According to HSE06, interstitial Hf in diamond cubic Si [Fd-3m] (net spin 3 μB at charge +1 and 2 μB at charge 0) (remark: the spin is unsure; such energies were too low in their lab check) has a vertical emission energy for radiative electron capture at charge state +1 of 0.20 eV, a vertical photoionization energy for electron emission from charge state 0 of 0.32 eV, a vertical optical emission energy, defect to valence band, charge 0 before capture of 0.82 eV and a vertical hole photoionization energy of the defect in charge state +1 of 0.93 eV.

According to r2SCAN+rVV10, an inhibitor layer of 1,2-ethanedithiol (bound by ethanedithiol → C2H5S2* + ½ H2) on bare copper(111) (A = 1.48 nm² per cell) (remark: this method missed its lab check on layers' densities and losses) has a reaction energy per added molecule from 4 to 4.7 per nm² of -1.18 eV, a reaction energy per added molecule from 4.7 to 5.4 per nm² of -1.12 eV, a reaction energy per added molecule from 5.4 to 6.1 per nm² of -1.55 eV and a reaction energy per added molecule from 6.1 to 6.7 per nm² of 0.83 eV.

According to HSE06 on r2SCAN geometries, an O atom (bonded to 4 Zn; 2.75 Å from the defect) at interstitial H (charge -1; as H on metal; nearest metals Zn at 1.7 Å, Zn at 2.0 Å, Zn at 2.2 Å, Zn at 3.0 Å and Ga at 3.2 Å) in amorphous Ga-Zn-O with Ga:Zn = 1:5 (remark: such values missed their lab check; a learned potential made the glass; usually not the lowest form at this charge) has a ¹⁷O quadrupolar coupling constant C_Q of 1.97 MHz.

According to RPBE, a 2Si+1Ga-backed N dangling-bond trap near Si₃N₄ on polar-face Al₀.₂₅Ga₀.₇₅N (1.4 Å into the amorphous Si3N4 from interface 1, the metal face, (0001), of Al0.25Ga0.75N against Si3N4, total charge 0, reaction: N• + H2 → N-H + H) (remark: one path at one site in one model; not checked against measurements) has a forward reaction barrier of 0.52 eV, an activation energy for the reverse reaction, Ea,r of 0.20 eV and a ΔE_rxn of 0.32 eV.

According to ωB97M-V//ωB97X-D3(BJ), the gas-phase dissociation SbCl2Br⁻ → SbClBr + Cl⁻ (remark: not checked against measurements) has a ΔE of dissociation at 0 K of 1.66 eV.

At the r2SCAN+rVV10 level, a 4-layer stack of BN in Ab Ca Bc Cb stacking (sites lettered from the bottom, anions in capitals) (remark: not checked against measurements) shows a change in average atomic-site electrostatic potential from layer 1 to layer 2 (numbered from the bottom up) of -94.1 mV, an areal density of electrons transferred upward from layer 1 to layer 2 of 2.94 ×10¹² cm⁻², a change in average atomic-site electrostatic potential from layer 2 to layer 3 (numbered from the bottom up) of -120.6 mV, an areal density of electrons transferred upward from layer 2 to layer 3 of 3.20 ×10¹² cm⁻², a change in average atomic-site electrostatic potential from layer 3 to layer 4 (numbered from the bottom up) of -26.5 mV and an areal density of electrons transferred upward from layer 3 to layer 4 of 0.15 ×10¹² cm⁻².

According to RPBE//rev-vdW-DF2, the formation of MoO(NH₃)Cl₂* and Cl* from MoO(NH₃)Cl₃* on the Mo/N-terminated β-Mo₂N(001) slab has an activation energy from the adsorbed reactant of 0.56 eV.

According to r2SCAN on HSE06 geometries, Ge_Si–V_N in β-Si₃N₄ [P6₃/m, #176] (q = -2, S = 1/2, 3-fold coordinated N site with a mean Si–N distance of 1.74 Å, approximate Cs symmetry) has a sum of Ge atomic spin populations of 0.33 electrons, a sum of N atomic spin populations of 0.36 electrons and a sum of Si atomic spin populations of 0.31 electrons.

According to HSE06-D3(BJ)//r2SCAN+rVV10, the ligand transfer O* + Htfac → O-H* + tfac* (tfac = trifluoroacetylacetonate), which hands tfac to a top Mo atom (originally bonded to 6 O) on adsorbate-free α-MoO₃(010) (surface area of 1.29 nm² per cell) (remark: not checked against measurements; the slab may be too thin) has an E_ads before reaction (negative = bound) of -0.40 eV and a ΔE_rxn (separated reactants → product) of 0.34 eV.

At the ωB97M-V without VV10//ωB97X-D3(BJ) level, gaseous BCl(NMe2) (name: chloro(dimethylamido)boron) (remark: not checked against measurements) shows an isotropic static electronic polarizability of 9.94 Å³.

According to DD-RSH-CAM, S_F in fluorite CaF₂ (remark: a further charge may be stable; this method missed its lab check) has a lowest value of q among the stable charge states of -1 e.

According to r2SCAN with half a core hole, an O atom (neighbours Zn at 1.88 Å (which has 4 O), Zn at 2.02 Å (4 O), In at 2.06 Å (5 O), Zn at 2.25 Å (5 O)) in amorphous In-Zn oxide (In:Zn = 1:1) (defect-free, quenched sample 4, 1 eV broadening, energy scale calibrated to ZnO's measured peak) (remark: such values missed their lab check; a learned potential made the glass) has a rising-edge energy at 0.25 Mb in the O K-edge absorption spectrum of 531.40 eV, a center of gravity of the O K-edge absorption from 528 to 548 eV of 538.67 eV, an E_peak (O K-edge XAS, peak 1 of 3) of 535.1 eV, a position of the 2nd of 3 oxygen K-edge absorption peaks of 537.4 eV and an energy position of peak 3 of 3 in the O K-edge absorption spectrum of 545.8 eV.